With rigid-ion Morse (force field), we obtain for Sr2ZrSnO6 [P4/m] (remark: without LO-TO splitting) a highest phonon wavenumber at q = 0 (without LO–TO splitting) of 885 cm-1.

Calculations on SrPbHfTiO6 [Pmmm, orthorhombic] with MACE-MPA-0 (machine-learned potential) (remark: without LO-TO splitting) yield a highest phonon wavenumber at q = 0 (without LO–TO splitting) of 772 cm-1.